Calculated properties

HSE06 hybrid DFT predicts that an N vacancy near the Si3N4/polar-GaN interfaces (6.0 Å into the GaN from interface 2 (N-face (000-1) GaN against Si3N4), site bonded to 4 Ga) (remark: one site in one model; shallow levels aren't counted) has a lowest-energy charge state with the Fermi level at the GaN valence band edge of 3 e and a stable charge state at the CBM of GaN of -1 e.

HSE06 hybrid DFT gives interstitial H near SiO2 on polar GaN faces (SiO2/GaN(000-1) (N face) interface 2, 4.8 Å into the GaN, 1 N bonded at q = +1, 3 Ga bonded at q = -1) (remark: one site in one model; shallow levels aren't counted) a lowest-energy charge state with the Fermi level at the GaN valence band edge of 1 e and a stable charge state at the CBM of GaN of -1 e.

HSE06 hybrid DFT predicts that V_O defect in the interface region of Al2O3 on GaN(0001) (4.7 Å inside the a-Al2O3 layer, measured from interface 2 with the N-face (000-1) of GaN, site bonded to 3 Al atoms) (remark: one site in one model; shallow levels aren't counted; includes a wider rearrangement of the stack; a lower structure may be missing) has a lowest-energy charge state with the Fermi level at the GaN valence band edge of 2 e and a stable charge state at the CBM of GaN of 0.00 e.